Within r²SCAN+rVV10, the yttrium cobalt carbide Y2CoC (space group Immm) is found to have a mean Bader basin volume (Y) of 23.4 Å³, a mean Bader basin volume (Co) of 20.6 Å³ and a mean Bader basin volume (C) of 13.6 Å³.
the yttrium gold tin selenide YAuSnSe3 (space group Pnma) was studied in r²SCAN+rVV10, where its mean Bader basin volume (Y) equals 15.3 Å³, its mean Bader basin volume (Au) equals 27.0 Å³, its mean Bader basin volume (Sn) equals 22.7 Å³ and its mean Bader basin volume (Se) equals 30.9 Å³.
Pt7Ag5 intermetallic (space group Pmm2) was studied in r²SCAN, where its mean Bader basin volume (Pt) equals 16.7 Å³ and its mean Bader basin volume (Ag) equals 14.9 Å³.
Within r²SCAN, Hf6Zr2Mn intermetallic (space group P-62m) is found to have a mean Bader basin volume (Hf) of 21.2 Å³, a mean Bader basin volume (Zr) of 23.6 Å³ and a mean Bader basin volume (Mn) of 21.4 Å³.
Within r²SCAN+rVV10, Y4P3 (space group R-3m) is found to have a mean Bader basin volume (Y) of 20.5 Å³ and a mean Bader basin volume (P) of 30.9 Å³.
the rubidium sodium tin iodide RbNa2Sn2I7 (space group Imm2) was studied in r²SCAN+rVV10, where its mean Bader basin volume (Rb) equals 35.6 Å³, its mean Bader basin volume (Na) equals 10.0 Å³, its mean Bader basin volume (Sn) equals 24.6 Å³ and its mean Bader basin volume (I) equals 53.2 Å³.
Within r²SCAN, BaVO3Cl (space group Pnma) is found to have a mean Bader basin volume (Ba) of 23.8 Å³, a mean Bader basin volume (V) of 7.0 Å³, a mean Bader basin volume (O) of 14.5 Å³ and a mean Bader basin volume (Cl) of 27.9 Å³.
Within r²SCAN, Y2PtGa8 intermetallic (space group P4/mmm) is found to have a mean Bader basin volume (Y) of 15.1 Å³, a mean Bader basin volume (Pt) of 23.0 Å³ and a mean Bader basin volume (Ga) of 19.0 Å³.
Fe4As5O13 (space group P-1) was studied in r²SCAN+U, where its mean Bader basin volume (Fe) equals 8.4 Å³, its mean Bader basin volume (As) equals 18.1 Å³ and its mean Bader basin volume (O) equals 13.6 Å³.
Within r²SCAN+rVV10, the sodium barium tantalum sulfide NaBa3TaS6 (space group R-3c) is found to have a mean Bader basin volume (Na) of 9.5 Å³, a mean Bader basin volume (Ba) of 26.3 Å³, a mean Bader basin volume (Ta) of 11.8 Å³ and a mean Bader basin volume (S) of 31.1 Å³.
Al(TeO3)F (space group P21/c) was studied in r²SCAN, where its mean Bader basin volume (Al) equals 3.2 Å³, its mean Bader basin volume (Te) equals 16.1 Å³, its mean Bader basin volume (O) equals 13.9 Å³ and its mean Bader basin volume (F) equals 12.0 Å³.
the scandium cobalt rhodium boride Sc2CoRh5B2 (space group P4/mbm) was studied in r²SCAN, where its mean Bader basin volume (Sc) equals 9.7 Å³, its mean Bader basin volume (Co) equals 11.6 Å³, its mean Bader basin volume (Rh) equals 16.9 Å³ and its mean Bader basin volume (B) equals 7.4 Å³.
Within r²SCAN+rVV10, NiCrTe2 (space group P21/c) is found to have a mean Bader basin volume (Ni) of 12.7 Å³, a mean Bader basin volume (Cr) of 11.8 Å³ and a mean Bader basin volume (Te) of 32.1 Å³.
3C-SiC (space group F-43m) was studied in r²SCAN, where its mean Bader basin volume (Si) equals 4.3 Å³ and its mean Bader basin volume (C) equals 16.4 Å³.
Within r²SCAN, Co3Ni2Rh intermetallic (space group Fddd) is found to have a mean Bader basin volume (Co) of 10.5 Å³, a mean Bader basin volume (Ni) of 10.9 Å³ and a mean Bader basin volume (Rh) of 14.7 Å³.
Within r²SCAN, La2FeAl4Ge2 (space group I4/mmm) is found to have a mean Bader basin volume (La) of 24.0 Å³, a mean Bader basin volume (Fe) of 29.4 Å³, a mean Bader basin volume (Al) of 11.4 Å³ and a mean Bader basin volume (Ge) of 30.7 Å³.
the barium indium aluminum germanide Ba3InAlGe2 (space group Imm2) was studied in r²SCAN, where its mean Bader basin volume (Ba) equals 31.7 Å³, its mean Bader basin volume (In) equals 33.8 Å³, its mean Bader basin volume (Al) equals 20.5 Å³ and its mean Bader basin volume (Ge) equals 42.0 Å³.
Within r²SCAN, Sc4PtZn3 intermetallic (space group Pmmm) is found to have a mean Bader basin volume (Sc) of 11.6 Å³, a mean Bader basin volume (Pt) of 29.0 Å³ and a mean Bader basin volume (Zn) of 23.3 Å³.
Within r²SCAN, YMg9Cu3 intermetallic (space group C2/m) is found to have a mean Bader basin volume (Y) of 21.0 Å³, a mean Bader basin volume (Mg) of 10.6 Å³ and a mean Bader basin volume (Cu) of 46.2 Å³.
Within r²SCAN, Y8NSe3S3 (space group R-3m) is found to have a mean Bader basin volume (Y) of 18.1 Å³, a mean Bader basin volume (N) of 18.1 Å³, a mean Bader basin volume (Se) of 32.2 Å³ and a mean Bader basin volume (S) of 28.2 Å³.
SrAu2Zn intermetallic (space group R-3m) was studied in r²SCAN, where its mean Bader basin volume (Sr) equals 19.8 Å³, its mean Bader basin volume (Au) equals 28.7 Å³ and its mean Bader basin volume (Zn) equals 16.4 Å³.
NiMn2Te2 (space group Ibam) was studied in r²SCAN+rVV10, where its mean Bader basin volume (Ni) equals 12.9 Å³, its mean Bader basin volume (Mn) equals 13.5 Å³ and its mean Bader basin volume (Te) equals 30.1 Å³.
PbB12H12 (space group P31c) was studied in r²SCAN, where its mean Bader basin volume (Pb) equals 22.7 Å³, its mean Bader basin volume (B) equals 6.6 Å³ and its mean Bader basin volume (H) equals 10.5 Å³.
LaRh2O5 (space group Pnma) was studied in r²SCAN, where its mean Bader basin volume (La) equals 16.8 Å³, its mean Bader basin volume (Rh) equals 11.4 Å³ and its mean Bader basin volume (O) equals 10.9 Å³.